First-principles data

Within r²SCAN+rVV10, a Cu-on-Zn substitution (Cu(Zn)) (next to 4 Se) in tetragonal Zn₄SSe₃ (P4̄m2) (sublattice concentration 1/16) (remark: doubtful) is found to have a net spin magnetization integrated over the cell of 0.333 μ_B and a largest local magnetic moment (spin contribution) of 0.122 μ_B.
A neutral S vacancy (V(S)) (2-fold site) in monoclinic TlHfS₂F (P2₁/m) (30-atom supercell, elemental reference states) was studied in DFT (PBEsol), where its ΔE_f equals 3.46 eV.